Computed values

crystal  space group  case  theory  remark  work function [eV]
WPtAu  P4/nmm  (101) surface, 8.1 Å film  vdW-DF-cx  -  5.24
NiTiSi  P-62m  (10-10) face, d_slab = 10.5 Å  DFT-PBEsol  -  3.70
RuTa4  I4/m  (110) face, d_slab = 5.1 Å  r²SCAN+D3(BJ)-ATM  -  4.14
Cu2SrBaSi2  P-3m1  (11-20) face, d_slab = 8.2 Å  DFT-HSE06  -  3.08
Mg8Pd2Sn3  Cmmm  (100) surface, 13.0 Å film  optB86b-vdW  -  3.98
CuPd3Ba3  C2/m  (001) face, d_slab = 14.9 Å  DFT (LDA)  -  1.88
ZnCuLaMg  F-43m  (110) face, d_slab = 9.7 Å  DFT-HSE06  -  2.96
Nb2FeS6  -  P at the S position (PS) (site 1 of 3) in a sheet, site fraction 1/18  vdW-DF-C09  doubtful: the cell's symmetry or starting geometry may have kept it from a lower structure  5.82
Bi2AsSe  R-3m  (11-20) face, d_slab = 10.2 Å  SOGGA  -  4.20
Cu2Hf  P6/mmm  (10-11) face, d_slab = 15.6 Å  DFT-r2SCAN  -  4.23
MoV6  R-3  (11-20) face, d_slab = 5.6 Å  DFT-r2SCAN  -  4.21
V5Si  Cmmm  (100) face, d_slab = 8.1 Å  DFT-HSE06  -  4.91
MoZr5  P4/mmm  (101) face, d_slab = 9.5 Å  DFT-PBEsol  -  3.42
Al3Ru  P4_2/mnm  (100) face, d_slab = 9.7 Å  DFT (LDA)  -  4.32
diyttrium carbide (Y2C)  -  thin film exposing the (11-20) face, thickness ~7 Å, Sc replacing the outermost Y atoms  r²SCAN+SOC  -  2.85
CaMg5Pt6  Cmmm  (010) surface, 12.7 Å film  DFT-r2SCAN  -  4.03